Computed values

crystal, case, functional, remark, result
"aminated monoclinic HfO2(001), with 3.8 bridging NH2 and 3.8 bridging OH per nm²", "band of the bend of NH bonded to two Hf and Mo (the lower in wavenumber of 2 such; one mode per cell) at the reacting site after the step N-H* + MoO2Cl2 → N-MoO2Cl* + HCl, 1.1 nm² cell", PBEsol, not checked against measurements; the product may have lower forms, out-of-plane IR intensity per cell 0.2 km/mol
α-cristobalite SiO2(101) with 4.9 single silanols per nm², "N atom (in C16H41N4Nb; bonded to 2 C and Nb) of reacted Nb(NtBu)(NEt2)3 (turned into C16H41N4Nb (with H2 from the slab, on O)), coverage 0.61 per nm²", HSE06 ΔSCF on r2SCAN+rVV10 geometries, not checked against measurements; other products may be lower, "core-level N 1s binding-energy shift (relative to N bonded to 2 C and Nb in gaseous Nb(NtBu)(NEt2)3, a mean over 3 such atoms) 1.16 eV"
one hydrogen atom introduced into the amorphous Ti₄₂C₁₇N₄₁ structure, "mean over cells, most stable site half filled in equilibrium with ideal H2 gas", RPBE on rescaled r2SCAN geometries, not checked against measurements; a learned potential made the glass, gas pressure at 25 °C as log₁₀(p/bar) -0.1; gas pressure at 100 °C as log₁₀(p/bar) 1.3; gas pressure at 400 °C as log₁₀(p/bar) 3.9
the reaction Al(CH3)2Cl* → Al(CH3)2* + Cl* on Al-terminated RuAl(100) precovered with 6.5 CH3 per nm², 1.07 nm² cell, rev-vdW-DF2, "the saddle has no imaginary mode on a rigid slab; the layer rearranges into a higher form than its reference, and a lower one may exist", "aluminum-chlorine distance in the activated complex (bond being broken) 3.14 Å; Bader charge on the adsorbate in the transition state (net) -0.38 e; ZPE correction to E_a,fwd 0.05 eV"
Sn at the (11-22)[1-100] symmetric tilt boundary in hexagonal close-packed Ru, "substituting for Ru, 4.23 solute atoms per nm²", LAK + Landauer transport, the same calculation in r2SCAN missed its lab check on pure metals' clean boundaries; may not be converged, "excess specific resistance relative to the clean boundary 0.29 fΩ m²; area-specific resistance 0.684 fΩ m²; mean reflection coefficient for electrons 53.5 %; area-normalised Landauer conductance, G/A 0.7827 ×10¹⁵ S/m²"
a-InZnO (In:Zn = 1:2), "In atom (neighbours O at 2.11, 2.15, 2.21 and 2.32 Å; H at 1.80 Å; nearest metal Zn at 3.01 Å; 1.8 Å from the defect) at an O vacancy holding two H (charge 0; as two H on metals; the missing O was bonded to 1 In and 3 Zn; nearest metals Zn at 1.9 Å, Zn at 2.0 Å, In at 2.1 Å, Zn at 2.7 Å and Zn at 2.9 Å)", HSE06 on r2SCAN geometries, "such values missed their lab check, which had only other elements; a learned potential made the glass", QCC C_Q for In-115 -288 MHz; EFG tensor asymmetry 0.41
the reaction SiHCl3* → SiHCl2* + Cl* on Co/Si-terminated CoSi(100) precovered with 3.4 CO per nm², 1.17 nm² cell, harmonic transition-state theory on RPBE//rev-vdW-DF2, "an adsorbed state may be short-lived; only an estimate, as no saddle converged", "log10(k_1/s⁻¹), forward step, T = 200 °C 9.0; log10(k_1/s⁻¹), forward step, T = 300 °C 9.6; log10(k_1/s⁻¹), forward step, T = 400 °C 10.1"
an SnS-type monolayer of SnSe, "at +2% strain along the zigzag axis with the other axis held, in a form that is relaxed from a start with the two planes slid opposite ways, and the metals close together between the chalcogens, on the polar form's lattice", r²SCAN, not checked against measurements, E − E_polar 190.09 meV per 4-atom cell